## InGaP2 (space group Cm), at 0.5 GPa
DFT (PBEsol) results
cell volume per atom: 22.4 Å³ per atom